First-principles data

Task: estimate the PBEsol on r²SCAN geometries result for Ag(Al) in ruthenium aluminide in Pm-3m (chemical potentials bounded by the elemental phases or spontaneous vacancy formation, competing compounds not considered) (remark: not checked against measurements).
Answer: dissolution energy of Ag from bulk Ag (Ru-rich) 1.99 eV and dissolution energy of Ag from bulk Ag (Al-rich) 3.25 eV

Q: What does r²SCAN give for an O atom (bonded to 1 In and 2 Ga; 2.78 Å from the defect) at an O vacancy (charge +2; the missing O was bonded to 3 In; nearest metals In at 2.2 Å, In at 2.5 Å, Ga at 2.7 Å, Zn at 2.7 Å and Zn at 2.8 Å) in amorphous phase of In-Ga-Zn-O with 2:1:1 cation stoichiometry (remark: such values missed their lab check; a learned potential made the glass; includes a lasting rearrangement of the glass)?
A: The NQCC C_Q for ¹⁷O is 5.25 MHz and the quadrupole asymmetry parameter η is 0.87.

Q: What does r²SCAN on r²SCAN+rVV10 geometries give for one Ne atom in Si27C18O45H54 model of organosilicate glass (SiCOH) with a methyl-to-silicon ratio of 2:3 (single-cell bottleneck, center-to-nearest-atom distance 1.91 Å in the pristine glass, closest approach 2.45 Å between Ne and H) (remark: not checked against measurements; the glass is a bond-switching model; a lower path may be missing)?
A: The bottleneck energy of the easiest permeation path through the glass, relative to the permeant in vacuum is 0.06 eV and the energy barrier for diffusion along the easiest path through the glass (highest point minus lowest-energy site) is 0.12 eV.

Task: estimate the r²SCAN-D4/SMD//B3LYP-D4 result for the aqueous cleavage of the Si-O bond of Si(OH)F2-OSiH3 (a cluster model of SiO2) by water (helped by H3PO4) (3 further explicit waters, etchant at 1 mol/L, associative path) (remark: this method missed its lab check; the change with temperature is unreliable).
Answer: lg(k/s⁻¹) per bond from Eyring theory at 80 °C and c(etchant) = 1 mol/L 3.6 and lg(k/s⁻¹) per bond from Eyring theory at 160 °C and c(etchant) = 1 mol/L 3.3

Q: What does HSE give for nitrogen substituting for oxygen in amorphous In2O3 (remark: a learned potential made the glass; not checked against measurements, and a related check on crystals missed; a single hole may be bound too weakly)?
A: The standard deviation over sites of the effective correlation energy U is 0.68 eV.

Q: What does scalar-relativistic r²SCAN give for an isolated system of one neutral lithium atom and one neutral chromium atom (lowest electronic state found, head-on collision, vs. center-of-mass energy) (remark: not checked against measurements)?
A: The turning-point distance for a collision energy of 1 eV is 1.754 Å, the turning-point distance for a collision energy of 3 eV is 1.496 Å, the turning-point distance for a collision energy of 10 eV is 1.155 Å, the turning-point distance for a collision energy of 30 eV is 0.877 Å, the turning-point distance for a collision energy of 100 eV is 0.621 Å and the turning-point distance for a collision energy of 300 eV is 0.4182 Å.

Task: estimate the CCSD(T) with measured sublimation enthalpies result for the reaction RhH(CO)4(g) + 4 O3(g) → Rh(s) + 4 CO2(g) + 1/2 H2(g) + 4 O2(g).
Answer: ΔH_298K for the reaction -16.52 eV

Q: What does r²SCAN+rVV10 with HSE06 band edges give for Ti(In) in zinc-blende indium phosphide (remark: this method missed its lab check on levels)?
A: The zero-phonon energy for hole capture at a centre of charge 0 is 0.88 eV, the reorganisation energy λ for hole capture by a centre of charge 0 is 0.13 eV, the mean phonon energy E_ph for capture of a hole by the 0 charge state is 33 meV, the Huang–Rhys factor S (lower bound, hole capture, q = 0) is 4.0, the ΔE_b (classical, nonradiative hole capture, q = 0) is 1.05 eV and the emission FWHM at 300 K for hole capture in charge state 0 is 0.21 eV.

Task: estimate the HSE06 ΔSCF on r²SCAN+rVV10 geometries result for a surface N atom (bonded to H and Si, and to Si of the adsorbate; accepting an H bond from N, donating an H bond to N; 0.1 Å above the adsorbate-free surface's top heavy atom) beside the adsorbed product of the step N-H* + SiMe2(NMe2)2 → N-SiMe(NMe2)2* + CH4 on (0001) surface of β-Si3N4 with NH2 and NH coverages of 6.0 and 6.0 nm⁻² (0.67 nm⁻² coverage) (remark: its lab check passed, but had no case like this; the product may have lower forms).
Answer: N 1s XPS binding energy referred to the vacuum level of the surface before adsorption and calibrated to a single measured peak 401.25 eV and ΔBE(N 1s) vs. the substrate peak 0.81 eV

Q: What does HSE give for an O atom (bonded to 2 Si at 1.61 to 1.63 Å with an angle of 148°; 1.3 Å into the amorphous SiO2 from the interface at the N face (000-1) of GaN) in a stack of SiO2/GaN stack with interfaces on the polar GaN faces (remark: one small model of the interface)?
A: The IAO partial charge on O in the ground state is -0.90 e.

Task: estimate the HSE result for As(Zn) in indium gallium zinc oxide in R3m (modeled as ordered, charge state q = +1) (remark: its small supercell probably lowers the symmetry).
Answer: As-O bond length (2 nearest O atoms) 1.83 Å, spring constant along the As–O axis for each of the 2 nearest O atoms 13.2 eV/Å², d(As–O) for the 3rd nearest O atom 1.86 Å, As–O stretching force constant for the 3rd nearest O atom 8.7 eV/Å², interatomic distance r(As–O) to the 4th closest O atom 2.53 Å and k_stretch(As–O) for the 4th nearest O -1.4 eV/Å²

Q: What does PBEsol on HSE06 geometries give for Mg on Zn's site next to a vacancy of Zn in wurtzite ZnO in P63mc (charge -1, spin 1/2, about Cs symmetry, nucleus: Zn with 4 O at 1.92 to 2.01 Å, 2.01 Å from the atom with the most spin) (remark: the isotropic part lacks core polarization)?
A: The a_iso(⁶⁷Zn) is -12.3 MHz and the b(⁶⁷Zn) (hyperfine convention A∥ = a + 2b) is 2.46 MHz.

Q: What does HSE give for one N atom replacing one O atom in amorphous In-Ga-Zn oxide (In:Ga:Zn atomic ratio 2:3:1) (site-averaged (n = 6), host O bonded to 1 In and 2 Ga before substitution) (remark: a learned potential made the glass; not checked against measurements, and a related check on crystals missed)?
A: The transition level ε(+1/-1) measured from the VBM is 1.57 eV.

Q: What does vdW-DF2 give for MoOCl4 on clean W(110) (coverage 0.88 per nm², reacted: split into MoCl2 (on W), O (on W) and 2 × Cl (on W), 1 Mo-O and 2 Mo-Cl bonds opened)?
A: The shortest bond from adsorbate Mo to surface W is 2.51 Å.

Q: What does HSE06 (partly with r²SCAN force constants) + T-matrix and Boltzmann transport give for Al(i) in zinc-blende gallium arsenide in F-43m (q = +1, defect density 1×10²⁰ cm⁻³, RTA at 300 K, without phonon-carrier scattering) (remark: the same calculation in r2SCAN missed its lab check on dopants that give free carriers; the defect's scattering is probably a little low)?
A: The vibrational frequency below which modes carry 50% of the phonon heat flux is 1.3 THz and the MFP at the 50% point of the phonon thermal conductivity accumulation function is 340 nm.

Task: estimate the r²SCAN result for Cl on C's site next to interstitial N in 4H-SiC in P63mc (4H polytype, charge 0, Cs symmetry, local vibrational mode: the only one found about its light atoms).
Answer: harmonic ¹⁴N → ¹⁵N isotope shift for the defect N atom -28.0 1/cm

Q: What does r²SCAN ΔSCF on r²SCAN+rVV10 geometries give for a C atom (bonded to 2 N, and to Ru of the surface) of intact adsorbed 1,3-dimethylimidazol-2-ylidene on Ru(0001) with 1 ML of H in fcc sites (0.99 nm⁻² coverage) (remark: its lab check passed, but had no case like this; at best metastable, as a reacted form is lower)?
A: The C 1s core-level binding energy (CLBE, Fermi-level reference, aligned to one measured peak) is 286.01 eV.

Q: What does r²SCAN+rVV10 give for Gd,Nb-codoped polar orthorhombic HfO2 (Pca2₁) with 6.25% Gd and 6.25% Nb on the cation sites (fully relaxed, one Hf28Gd2Nb2O64 special quasirandom structure (SQS), single-domain, x_1 along the long axis and x_3 along P, with P referenced to fluorite) (remark: not checked against measurements)?
A: The piezoelectric coefficient d33 is -2.4 pm/V, the piezoelectric coefficient d31 is -3.1 pm/V, the piezoelectric coefficient d32 is -1.9 pm/V, the piezoelectric coefficient d15 is -2.6 pm/V, the piezoelectric coefficient d24 is 7.6 pm/V and the d33,f of a substrate-clamped film along the c axis is -3.93 pm/V.

Q: What does r²SCAN on r²SCAN+rVV10 geometries give for a surface Ti atom (bonded to H and 8 Si, and to C and Mg of the adsorbate; level with the adsorbate-free surface's top heavy atom) beside intact adsorbed MgCp2 on bare C54-TiSi2(001) (coverage 0.64 per nm²) (remark: the thin slab distorts; the surface is metastable, as it has a lower form; partly dissociated, with a bond stretched by over 18%)?
A: The net Bader charge of the titanium atom in the ground state is 1.29 e and the Bader charge of Ti with the core hole (hole charge included) is 0.88 e.

Task: estimate the r²SCAN result for In on Hf's site next to a vacancy of O in monoclinic HfO2 in P21/c (charge -1, on the O site with 3 Hf at 2.04 to 2.14 Å).
Answer: mean Bader charge on 2 Hf atoms at 4.0 Å from the defect centre 2.64 e, Bader atomic charge at a single Hf site (distance to defect centre: 4.1 Å) 2.64 e and Bader atomic charge at a single Hf site (distance to defect centre: 4.7 Å) 2.66 e

Q: What does ωB97M-V//ωB97X-D3(BJ) give for the gas-phase dissociative electron attachment e⁻ + GaH(OtBu) → GaH⁻ + OtBu (remark: not checked against measurements)?
A: The thermodynamic threshold (T = 0 K) is 2.28 eV.

Q: What does r²SCAN give for the B interstitial at the Σ5 (310)[001] symmetric tilt GB of L12 Al3Sc (number of solute atoms per unit GB area = 0.95 nm⁻²)?
A: The closest B-Al approach is 2.10 Å, the closest B-Sc approach is 2.27 Å and the normal expansion relative to the clean grain boundary is 0.02 Å.

Task: estimate the rev-vdW-DF2 result for the reaction SiF3CH3* → CH3* + SiF3* on Ni-terminated δ-Ni2Si(100) (axes b < a < c).
Answer: length of the breaking C-Si bond in the transition state 2.05 Å, abs(ν_imag) at the TS, rigid slab 116 1/cm, net Bader charge of the adsorbate at the transition state -0.20 e and ZPE difference between transition state and initial state -0.03 eV

Task: estimate the ωB97M-V//PBE0-D3(BJ) result for the gas-phase reaction LaCp2(OEt) → LaCp2 + OEt (remark: not checked against measurements).
Answer: enthalpy of bond dissociation at 298 K 474.4 kJ mol⁻¹, ΔG (298 K, 1 bar) 429 kJ mol⁻¹, ΔG (500 K, 1 bar) 396 kJ mol⁻¹ and ΔG (700 K, 1 bar) 362 kJ mol⁻¹